pristine Cu(111), (ethylcyclopentadienyl)(pyrrolyl)ruthenium adsorbed on a full inhibitor layer of butanethiol (bound by BuSH → C4H9S* + ½ H2; 6.1 per nm²), 1.48 nm² cell by r²SCAN+rVV10 -> shortest distance from the molecule's N to an inhibitor's H 2.47 angstrom, vertical position of the precursor's Ru atom relative to the topmost non-hydrogen atom of the unperturbed layer, positive above 4.5 angstrom, sum of the Bader net atomic charges over the adsorbed molecule 0.00 e